DFT results

SnHf<sub>3</sub>O<sub>8</sub> [C2/m] / DFT-LDA / V/N: 12.1 Å³/atom
AgRbTe [P4/nmm] / DFT-LDA / formation enthalpy: -0.63 eV atom⁻¹
Al<sub>2</sub>Fe<sub>7</sub> [P-3m1], (0001) plane strained biaxially by +3.6% / r²SCAN+SOC / magnetization M: 1.98 Bohr magnetons per atom
GaPdRh<sub>2</sub> [I4/mmm] / r²SCAN+D3(BJ) / formation enthalpy: -0.30 eV atom⁻¹